{"compound": "TiI2 adsorbed on Si-terminated C49-TiSi2(021) (axes a < c < b)", "method": "optB88-vdW//rev-vdW-DF2", "remark": "the same calculation in rev-vdW-DF2 missed its lab check", "formation energy relative to Ti(s), HI(g) and H₂(g) [eV]": -4.21}
{"compound": "Sc/W co-substituted Pca2₁ HfO₂ (Sc on 6.25% of cation sites, W on 3.12% of cation sites)", "system": "cell and ions relaxed to zero stress, single Hf₂₉Sc₂WO₆₄ SQS cell", "method": "DFT (LDA)", "remark": "not checked against measurements", "unit-cell edge length a [Å]": 5.177, "lattice constant b [Å]": 4.968, "cell length c [Å]": 4.992}